Calculated properties

Within r²SCAN, triclinic Zn12As7Te2 in P1, No. 1 is found to have a calculated band gap E_g of 0.00 eV.
cubic thorium protactinium oxide ThPaO4 in Fd-3m, No. 227 was studied in HSE, where its calculated band gap E_g equals 2.03 eV.
monoclinic silver magnesium gallium selenide AgMgGaSe3 in Cm, No. 8 was studied in HSE, where its calculated band gap E_g equals 1.30 eV.
Within HSE, Cs2BaZn4Ga4Sb8O32 in P1 is found to have a calculated band gap E_g of 3.38 eV.
orthorhombic barium lutetium copper selenide BaLuCuSe3 in Pnma, No. 62 was studied in r²SCAN, where its calculated band gap E_g equals 1.01 eV.
Within r2SCAN+rVV10, rhombohedral indium gallium telluride InGaTe2 in R3m, No. 160 is found to have a calculated band gap E_g of 0.51 eV.
orthorhombic GeIr2O6 in Pmma, No. 51 was studied in HSE, where its calculated band gap E_g equals 0.00 eV.
Within DD-r2SCANH with spin-orbit coupling, Na3Bi3Se4S2 in P-3m1 is found to have a calculated band gap E_g of 1.06 eV.
orthorhombic GeTe3 in Pmm2, No. 25 was studied in HSE, where its calculated band gap E_g equals 0.00 eV.
Within HSE, Mg30SnSe32 in Amm2 is found to have a calculated band gap E_g of 1.10 eV.
Within r²SCAN, CmZn15GaGe15As24P8 in P1 is found to have a calculated band gap E_g of 0.77 eV.
Within HSE, triclinic GdY2Sc3O6(O2)3 in P1, No. 1 is found to have a calculated band gap E_g of 5.37 eV.